Computed values

We ran r2SCAN meta-GGA on the 14 non-hydroxyl O atoms (those within 4 Å of the defect) at interstitial H (charge +1; as a hydroxyl; nearest metals Ga at 2.3 Å, Ga at 2.4 Å, In at 2.6 Å, Ga at 3.0 Å and Ga at 3.0 Å) in InGaZnO$_4$ (amorphous, quench rate = 3 K/ps) (remark: not checked against measurements; a learned potential made the glass; without the cell's charged background, about 0.2 eV higher per unit of positive charge) and found that its mean initial-state O 1s binding-energy shift (relative to the same atoms without the defect) is 0.13 eV.